Crystal, Symmetry, Case, Functional, Remark, Result
"alpha-cristobalite SiO2 (101) surface, single silanol coverage 4.9 /nm²", -, "reaction O-H* + Fe(iPr-amd)2 → O-Fe(iPr-amd)* + HiPr-amd (first ligand exchange; iPr-amd = N,N'-diisopropylacetamidinato), A = 1.63 nm² per surface cell", HSE06-D3(BJ)//r²SCAN+rVV10, r2SCAN+rVV10 missed its lab check on barriers, "activation barrier (from the adsorbed state) 0.16 eV; transition-state energy (relative to the separated reactants) -1.21 eV; reverse barrier (from the adsorbed products) 0.92 eV; overall barrier (largest rise from any state to a later one, desorption included) 1.47 eV"
the reaction CH3C(C)C(C)CH2* → CH2C(C)C(C)CH2* + H* on Al/Ru-terminated RuAl(110), -, -, r²SCAN+rVV10//rev-vdW-DF2, the same calculation in rev-vdW-DF2 missed its lab check; the slab's lower magnetic state isn't used, activation barrier from the adsorbed reactant 0.60 eV
non-crystalline Si3N4 functionalized with NH2 at 4.3 groups/nm² and NH at 4.3 groups/nm², -, "C atom (in a molecule with no bond to the surface; bonded to 3 F and C; one of 2 alike) of intact adsorbed hexafluoroacetylacetone (enol), surface concentration Γ = 0.86 nm⁻²", PBEsol ΔSCF on r²SCAN+rVV10 geometries, "its lab check passed, but had no case like this; one small patch, and a learned potential made the glass; the surface is metastable, as it has a lower form; at best metastable, as a reacted form is lower; less sure, as electrons probably drifted into a level that the hole pulls down", "core-level C 1s binding energy (from the vacuum level of the adsorbate-free surface, calibrated to one measured line) 296.63 eV"
silicon (Si), -, "Se–S defect pair (Se_Si–S_Si), spin magnetic moments of 1 and 0 μB in charge states +1 and 0, respectively", r²SCAN, depends on the cell's size; this method missed its lab check, transition level above valence band (+1/0) 0.67 eV; transition level below conduction band (+1/0) 0.10 eV
"m-HfO2(-111) surface with mixed hydroxylation, 2.3 bridging and 2.3 terminal OH per nm²", -, "reaction O-Zr(NMe2)3* + H2O → O-Zr(NMe2)2(OH)* + HNMe2 (co-reactant's ligand exchange; following O-H* + Zr(NMe2)4 → O-Zr(NMe2)3* + HNMe2; the grafted Zr is bonded to two O of the surface), A = 1.31 nm² per surface cell", transition-state theory on HSE06-D3(BJ)//r²SCAN+rVV10, r2SCAN+rVV10 missed its lab check on barriers; the barrier may be largely the molecule's release from another site, "log10 of the rate of crossing the barrier in s⁻¹ (from the gas at 1 Torr, per free site, 300 °C) 0.1; log10 of the rate of crossing the barrier in s⁻¹ (from the gas at 1 Torr, per free site, 400 °C) 0.4; log10 of the rate constant of crossing the barrier in s⁻¹ (from the adsorbed state, 100 °C) -5.3; log10 of the rate constant of crossing the barrier in s⁻¹ (from the adsorbed state, 200 °C) -1.5; log10 of the rate constant of crossing the barrier in s⁻¹ (from the adsorbed state, 300 °C) 1.0; log10 of the rate constant of crossing the barrier in s⁻¹ (from the adsorbed state, 400 °C) 2.8"
beta-gallium oxide, No. 12, "H–vacancy defect pair (H_i–V_Ga), 4-fold O-coordinated Ga site, mean distance 1.84 Å, total magnetic moment 2 μB for q = +2 and 1 μB for q = +1", HSE06, the same atoms are lower as another defect; such values missed their lab check, "relaxation energy (charge +2, from the geometry of charge +1) 1.45 eV; relaxation energy (charge +1, from the geometry of charge +2) 2.63 eV"
RhCl(CO)2 adsorbed on Si-terminated MnP-type RhSi(011) (axes b < a < c) precovered with 3.8 N(CH3)2 per nm², -, in-plane cell area 1.58 nm², optB88-vdW//rev-vdW-DF2, the same calculation in rev-vdW-DF2 missed its lab check on clean surfaces, adsorption energy (negative if bound) -3.34 eV
V_N–2F complex near the HfO2/GaN(0001) interface, -, "at a depth of 1.5 Å in GaN, measured from interface 1 between its Ga face (0001) and HfO2", HSE06, one site in one model; the defect moves or rebonds away from this site; includes a wider rearrangement of the stack; not checked against measurements, "passivation reaction energy (negative if exothermic) exchanging atoms with F2 molecules (Fermi level at mid-gap of GaN) -6.76 eV; passivation reaction energy (negative if exothermic) from 2 HF, releasing H2 (Fermi level at mid-gap of GaN) -0.95 eV"
indium phosphide (InP), No. 216, "S substituting for P at the In core of the full 60° dislocation, Burgers vector 1/2⟨110⟩, line along ⟨110⟩, glide plane (111), core structure: glide set, with a 5/7 ring and a single period, one defect per 16.7 Å of line", HSE06 on r²SCAN geometries, not checked against measurements, "most stable charge state (at the core, Fermi level at mid-gap) 1 e; most stable charge state (in the bulk, Fermi level at mid-gap) 1 e"
"Ge(100)-(2×1), with one H on each dimer atom", -, "Cl atom (bonded to Hf; one of 4 alike) of intact adsorbed HfCl4, coverage 0.78 per nm²", r²SCAN+rVV10, -, bond length Cl-Hf 2.31 Å; height above the adsorbate-free surface's top heavy atom 4.2 Å
step H2O* → OH* + H* on hfac-precovered Ir(211) (1.6 hfac/nm²), -, "1.82 nm² cell, hfac: hexafluoroacetylacetonate", optB88-vdW//rev-vdW-DF2, the same calculation in rev-vdW-DF2 missed its lab check on clean surfaces' barriers; any barrier to entering the layer is left out, energy of the transition state relative to the gas-phase reactant -0.13 eV
alpha-alumina, No. 167, "Cd incorporated on the Al sublattice, charge 0, spin 1/2, about C1 symmetry, nucleus: O with 3 Al at 1.87 to 2.01 Å and 1 Cd at 2.18 Å, with the most spin", DD-PBE0 on HSE06 geometries, -, isotropic ¹⁷O hyperfine coupling a -45.4 MHz; axial ¹⁷O hyperfine coupling b (A∥ = a + 2b) -55.0 MHz; quadrupole coupling eQVzz/h of ¹⁷O -5.42 MHz; net spin on the atom (in its Voronoi cell) 0.325 electrons
HZO (HfZrO4), No. 7, "H–W defect pair (H_i–W_Hf), net magnetization 1 μB (q = 0), 2 μB (q = -1), metastable geometry for q = 0", DD-r²SCAN, "such barriers missed their lab check, and real ones can be far lower", classical capture barrier from the configuration-coordinate curves (electron capture at charge 0) 0.23 eV; Marcus capture barrier (electron capture at charge 0) 0.21 eV
Si segregant at the Σ11 (332)[1-10] STGB in fcc Al, -, "solute on the Al site 3.0 Å away from the interface plane, boundary area of 1.12 nm² per solute atom", r²SCAN, this method missed its lab check, segregation energy from a substitutional site in bulk Al (negative if bound) -0.06 eV
aluminum nitride (AlN), -, "vanadium incorporated on the Al sublattice, charge -1, spin 3/2, about C1 symmetry, nucleus: Al with 4 N at 1.84 to 1.90 Å, 3.13 Å from the atom with the most spin", DD-PBE0 on HSE06 geometries, -, quadrupole coupling eQVzz/h of ²⁷Al -3.98 MHz; net spin on the atom (in its Voronoi cell) 0.008 electrons
"titanium-doped Hf0.25Zr0.75O2, orthorhombic, space group Pbcn (No. 60), 3.12% cation-site doping", -, "zero stress, one Zr24Hf7TiO64 special quasirandom structure (SQS)", r²SCAN+rVV10, -, volume per cation site 36.47 Å³
nitrogen on the oxygen site with added hydrogen near the interface of a-Al2O3 on a-In3GaZn2O8, -, 0.1 Å into the a-In3GaZn2O8 from interface 1, HSE06, one site in one model; the passivant doesn't stay bonded at the defect; its depth differs with its charge, "net spin moment (charge state +4) 2 μB; largest Hirshfeld spin of one atom, on N (charge state +4) 1.06 μB"
"F-covered HfN(100) at a coverage of 14.7 F atoms/nm², starting from the clean surface", -, surface area of 0.81 nm² per cell, rev-vdW-DF2//r²SCAN+rVV10, "a rebuilt layer, which a real surface needn't reach; r2SCAN+rVV10's magnetism here may be an artefact", work function 5.92 eV; change in work function from the unmodified surface 3.09 eV
dissociation of adsorbed H2O into adsorbed OH and H on C2H5-precovered Ru(10-15) (5.9 C2H5 per nm²), -, in-plane cell area 1.35 nm², RPBE//rev-vdW-DF2, the layer rearranges into a lower form than its reference; the layer has a lower arrangement that the search missed; the search may have missed a lower arrangement of the layer, reverse activation barrier from the separately adsorbed products 1.43 eV
zinc oxide (ZnO), -, "vanadium incorporated on the Zn sublattice, charge +1, spin 1, about C3v symmetry, nucleus: Zn with 4 O at 1.95 to 2.04 Å, 3.22 Å from the atom with the most spin, mean of 3 alike", HSE06, -, quadrupole coupling eQVzz/h of ⁶⁷Zn 13.7 MHz; field-gradient asymmetry η 0.26; net spin on the atom (in its Voronoi cell) 0.002 electrons; net s spin on the atom (in its PAW sphere) 0.001 electrons; net p spin on the atom (in its PAW sphere) 0.001 electrons
bare Mo(110), -, "band of the symmetric Mo-Si stretch of SiH bonded to four Mo (one mode per cell) at the reacting site before the step SiH2* → SiH* + H* (earlier: SiH4 dissociates at its bond to H, then the fragment gives H to the face), 1.1 nm² cell", PBEsol, such values missed their lab check in r2SCAN+rVV10, harmonic wavenumber 377 cm-1
clean Cu(100) surface, -, "reacted NF3 (split into FN (on Cu) and 2 × F (on Cu)), surface concentration Γ = 0.99 nm⁻²", r²SCAN on r²SCAN+rVV10 geometries, other products may be lower, work function with the adsorbate 5.49 eV
hexagonal lanthanum oxide, -, "Hf–Hf defect pair (Hf_La–Hf_La), charge +1, spin 1/2, about C1 symmetry, nucleus: O with 1 Hf at 2.02 Å and 3 La at 2.46 to 2.72 Å, part of the defect, 2.02 Å from the atom with the most spin", HSE06, this charge is never the stable one, isotropic ¹⁷O hyperfine coupling a -9.32 MHz; axial ¹⁷O hyperfine coupling b (A∥ = a + 2b) -1.05 MHz; quadrupole coupling eQVzz/h of ¹⁷O 0.93 MHz; field-gradient asymmetry η 0.64; net spin on the atom (in its Voronoi cell) 0.009 electrons; net s spin on the atom (in its PAW sphere) 0.001 electrons
3C-silicon carbide, No. 216, "P–C defect pair (P_Si–C_Si), 3C polytype, charge +1, Cs symmetry, atom: the defect's C, with 4 C as neighbours", r²SCAN, -, "on-site force constant (stiffest axis, with all other atoms held) 21.8 eV/Å²; on-site force constant (middle axis, with all other atoms held) 21.2 eV/Å²; on-site force constant (softest axis, with all other atoms held) 18.8 eV/Å²"